DFT-r2SCAN run on PrAgAl2 (R-3m) finished: enthalpy of formation = -0.4 eV/atom
DFT-r2SCAN run on Ge1 Ra2 (Fm-3m, No. 225) finished: enthalpy of formation = -0.5 eV/atom
DFT-r2SCAN run on As1 In3 Se2 (Immm, No. 71) finished: enthalpy of formation = -0.5 eV/atom
r2SCAN+U+rVV10 run on CoAlO3 (P21/m) finished: enthalpy of formation = -2.1 eV/atom
r2SCAN+rVV10 run on Mg1 P2 Sn1 (I-42d, No. 122) finished: enthalpy of formation = -0.4 eV/atom
r2SCAN+rVV10 run on Hg4 In5 Se1 (R-3m, No. 166) finished: enthalpy of formation = -0.1 eV/atom
DFT-r2SCAN run on Co2 Ge3 (C2/c, No. 15) finished: enthalpy of formation = 0.0 eV/atom
r2SCAN+rVV10 run on Li3Mg5PbSb3 (R3m) finished: enthalpy of formation = -0.5 eV/atom
DFT-r2SCAN run on Al5 Mo1 (P6322, No. 182), without spin polarization finished: enthalpy of formation = -0.3 eV/atom
DFT-r2SCAN run on pyrochlore terbium titanate finished: enthalpy of formation = -3.7 eV/atom
r2SCAN+rVV10 run on niobium(IV) telluride (NbTe2) (R3m, No. 160) finished: enthalpy of formation = -0.5 eV/atom
DFT-r2SCAN run on Br6 O18 Pd1 Rb2 (R-3, No. 148) finished: enthalpy of formation = -0.1 eV/atom
DFT-r2SCAN run on Hf5 N5 Ti1 (C2/m, No. 12) finished: enthalpy of formation = -1.7 eV/atom
DFT-r2SCAN run on Cu1 Er3 Ge3 (C2/m, No. 12) finished: enthalpy of formation = -0.8 eV/atom
HSEsol run on ordered MgSe0.5S0.5 (P-4m2, No. 115) finished: enthalpy of formation = -1.5 eV/atom
DFT-r2SCAN run on Al15 Ni1 O32 Sn8 (P1, No. 1) finished: enthalpy of formation = -2.6 eV/atom
DFT-r2SCAN run on B1 Se3 Tl1 (Cc, No. 9) finished: enthalpy of formation = -0.3 eV/atom
DFT-r2SCAN run on Tb2NiRh2 (Cmce) finished: enthalpy of formation = -0.7 eV/atom
r2SCAN+U+rVV10 run on Bi2 Ni1 O6 (P42/mnm, No. 136) finished: enthalpy of formation = -1.1 eV/atom
DFT-r2SCAN run on stage-1 rubidium graphite finished: enthalpy of formation = -0.1 eV/atom [lab value: formation enthalpy = -48.5 kJ/mol (from graphite and excess metal)]
revTPSS run on ordered Zr0.5Ti2.5N2 (C2/m, No. 12) finished: enthalpy of formation = -1.5 eV/atom
r2SCAN+rVV10 run on Ba1 In2 Sb4 (Pnma, No. 62) finished: enthalpy of formation = -0.5 eV/atom
DFT-PBEsol run on Co1 Li1 Sn4 (I4/mcm, No. 140) finished: enthalpy of formation = -0.2 eV/atom
DFT-r2SCAN run on Ge1 Pd5 Sb1 (P4/mmm, No. 123) finished: enthalpy of formation = -0.5 eV/atom